Calculated properties

Compound & Space group & Functional & Result \\
\hline
monoclinic SrAu₂(SO₄)₄ & C2/c, no. 15 & DFT (r2SCAN) & mean Bader charge (Sr) 1.78 e; mean Bader charge (Au) 1.32 e; mean Bader charge (S) 4.05 e; mean Bader charge (O) -1.29 e \\
tetragonal Ba₂CaO₂Cl₂ & I4/mmm, no. 139 & DFT (r2SCAN) & mean Bader charge (Ba) 1.55 e; mean Bader charge (Ca) 1.51 e; mean Bader charge (O) -1.48 e; mean Bader charge (Cl) -0.83 e \\
rhombohedral YScTe₂ & R3̄m, no. 166 & r2SCAN+rVV10 & mean Bader charge (Y) 1.63 e; mean Bader charge (Sc) 1.50 e; mean Bader charge (Te) -1.56 e \\
tetragonal Y₄ScS₅ & I4/mmm, no. 139 & DFT (r2SCAN) & mean Bader charge (Y) 1.73 e; mean Bader charge (Sc) 1.61 e; mean Bader charge (S) -1.71 e \\
orthorhombic BiGa(SeO₃)₃ & P2₁2₁2₁, no. 19 & DFT (r2SCAN) & mean Bader charge (Bi) 2.09 e; mean Bader charge (Ga) 2.07 e; mean Bader charge (Se) 2.11 e; mean Bader charge (O) -1.16 e \\
Ca3LaPt8 & P3m1 & DFT (r2SCAN) & mean Bader charge (Ca) 1.41 e; mean Bader charge (La) 1.59 e; mean Bader charge (Pt) -0.73 e \\
Ba3PBr2 & Fddd & r2SCAN+rVV10 & mean Bader charge (Ba) 1.28 e; mean Bader charge (P) -1.99 e; mean Bader charge (Br) -0.92 e \\
tetragonal La₂Ni₃AlSn₄ & P4̄m2, no. 115 & DFT (r2SCAN) & mean Bader charge (La) 1.49 e; mean Bader charge (Ni) -0.62 e; mean Bader charge (Al) 1.20 e; mean Bader charge (Sn) -0.58 e \\
orthorhombic BaCaMgSbP & Cmc2₁, no. 36 & r2SCAN+rVV10 & mean Bader charge (Ba) 1.32 e; mean Bader charge (Ca) 1.40 e; mean Bader charge (Mg) 1.55 e; mean Bader charge (Sb) -2.12 e; mean Bader charge (P) -2.15 e \\
orthorhombic MgUB₂O₇ & Pbcm, no. 57 & DFT (r2SCAN) & mean Bader charge (Mg) 1.78 e; mean Bader charge (U) 3.11 e; mean Bader charge (B) 2.42 e; mean Bader charge (O) -1.39 e \\
tetragonal Nb₂Au₃ & I4/mmm, no. 139 & DFT (r2SCAN) & mean Bader charge (Nb) 1.09 e; mean Bader charge (Au) -0.72 e \\
trigonal Ba₃ScSb₂O₉ & P3̄m1, no. 164 & DFT (r2SCAN) & mean Bader charge (Ba) 1.59 e; mean Bader charge (Sc) 2.11 e; mean Bader charge (Sb) 2.71 e; mean Bader charge (O) -1.37 e \\
orthorhombic ZrRu₄Si₂ & Pnma, no. 62 & DFT (r2SCAN) & mean Bader charge (Zr) 1.74 e; mean Bader charge (Ru) -0.78 e; mean Bader charge (Si) 0.70 e \\
tetragonal Y₂Ni₂Pt₅Ga & P4/mbm, no. 127 & DFT (r2SCAN) & mean Bader charge (Y) 1.81 e; mean Bader charge (Ni) -0.03 e; mean Bader charge (Pt) -0.83 e; mean Bader charge (Ga) 0.58 e \\
VCr2Ga & P42/mmc & DFT (r2SCAN) & mean Bader charge (V) 0.49 e; mean Bader charge (Cr) 0.20 e; mean Bader charge (Ga) -0.90 e \\
monoclinic Bi₃AsS₃ & P2₁/m, no. 11 & r2SCAN+rVV10 & mean Bader charge (Bi) 1.16 e; mean Bader charge (As) -0.80 e; mean Bader charge (S) -0.89 e \\
monoclinic CuB₂C₈N₈ & C2/m, no. 12 & r2SCAN+rVV10 & mean Bader charge (Cu) 1.35 e; mean Bader charge (B) 2.14 e; mean Bader charge (C) 0.61 e; mean Bader charge (N) -1.32 e \\
C22H12S4 & C2/c & r2SCAN+rVV10 & mean Bader charge (C) -0.08 e; mean Bader charge (H) 0.06 e; mean Bader charge (S) 0.27 e \\
rhombohedral ScHf₂Zr & R3m, no. 160 & DFT (r2SCAN) & mean Bader charge (Hf) -0.66 e; mean Bader charge (Zr) 0.42 e \\
CaZn13 & Fm-3c & DFT (r2SCAN) & mean Bader charge (Ca) 1.44 e; mean Bader charge (Zn) -0.11 e \\
Ba2Pb(AsO4)2 & R-3m & DFT (r2SCAN) & mean Bader charge (Ba) 1.65 e; mean Bader charge (Pb) 1.50 e; mean Bader charge (As) 2.79 e; mean Bader charge (O) -1.30 e \\
orthorhombic FeTaSe₃ & Cmc2₁, no. 36 & r2SCAN+rVV10 & mean Bader charge (Fe) 0.67 e; mean Bader charge (Ta) 1.70 e; mean Bader charge (Se) -0.79 e \\
Co3Zn5 & Cmmm & DFT (r2SCAN) & mean Bader charge (Co) -0.08 e; mean Bader charge (Zn) 0.05 e \\
tetragonal Cs₉ScO₄ & I4/mcm, no. 140 & r2SCAN+rVV10 & mean Bader charge (Cs) 0.43 e; mean Bader charge (Sc) 1.90 e; mean Bader charge (O) -1.44 e \\